Calculated properties

[DFT (PBEsol)] BeZn3SeTe3 (Amm2, no. 38): ΔE_f = -0.4 eV per atom
[DFT (PBEsol)] PdNi3Au3In3 (P3m1): ΔE_f = -0.1 eV per atom
[r2SCAN meta-GGA] ZrTiCu (P4/nmm, no. 129): ΔE_f = -0.1 eV per atom
[r2SCAN meta-GGA] sodium thiochromite (NaCrS2) (P-3m1, no. 164): ΔE_f = -1.3 eV per atom
[DFT-LDA] Na2ReF6 (P-3m1, no. 164) (remark: doubtful: it includes the strain energy of another functional's geometry): ΔE_f = -2.5 eV per atom
[DFT (PBEsol)] LaYAg3Zn (Cm): ΔE_f = -0.3 eV per atom
[SCAN+rVV10] MgCoAgIn (P-42m, no. 111) (remark: doubtful: it includes the strain energy of another functional's geometry): ΔE_f = -0.1 eV per atom
[PET-OMat-S (machine-learned potential)] ordered Sr1.5Ca1.5Pb5 (C2, no. 5): ΔE_f = -0.4 eV per atom
[MS2] CdCoOS (P4/nmm, no. 129) (remark: doubtful: it includes the strain energy of another functional's geometry): ΔE_f = -0.7 eV per atom
[r2SCAN meta-GGA] MgPb3S3Se (Pmmm, no. 47): ΔE_f = -0.8 eV per atom
[DFT-LDA] Mn5B6 (Cmmm, no. 65), FM state (remark: doubtful: it includes the strain energy of another functional's geometry): ΔE_f = -0.4 eV per atom
[DFT (PBEsol)] PdHgIn4 (P4/mmm, no. 123): ΔE_f = -0.2 eV per atom
[DFT (PBEsol)] CsMnFeCl6 (P312) (remark: not the ground state): ΔE_f = -1.2 eV per atom
[r²SCAN+rVV10] cesium trichlorovanadate(II) (CsVCl3) (P6_3/mmc, no. 194) (remark: doubtful: it includes the strain energy of another functional's geometry): ΔE_f = -2.0 eV per atom
[PET-OMat-S (machine-learned potential)] TiTa2Mo (P4/mmm): ΔE_f = -0.1 eV per atom
[SevenNet-0 (machine-learned potential)] ordered ZnSe0.375Te0.625 (P3m1, no. 156): ΔE_f = -0.6 eV per atom
[r²SCAN+D3(BJ)] C8H8O2S2 (P-1): ΔE_f = -0.2 eV per atom
[HSE06 hybrid DFT] K2AgBr7 (I4/mmm): ΔE_f = -0.8 eV per atom
[PET-OMat-S (machine-learned potential)] NbCo3Te4 (P-43m, no. 215): ΔE_f = 0.0 eV per atom
[AM05] Al4TaC5 (I4/m, no. 87) (remark: doubtful: it includes the strain energy of another functional's geometry): ΔE_f = 0.3 eV per atom
[AM05] Cr6IrRh (Pm-3, no. 200) (remark: doubtful: it includes the strain energy of another functional's geometry): ΔE_f = 0.0 eV per atom
[DFT-LDA] Li2BaPH (Cmcm, no. 63) (remark: doubtful: it includes the strain energy of another functional's geometry): ΔE_f = -0.8 eV per atom
[vdW-DF-cx] Ni2Mo2Si3Ge (P4mm, no. 99) (remark: doubtful: it includes the strain energy of another functional's geometry): ΔE_f = -0.2 eV per atom
[MACE-MPA-0 (machine-learned potential)] MnGe2 (I4/mcm, no. 140): ΔE_f = 0.0 eV per atom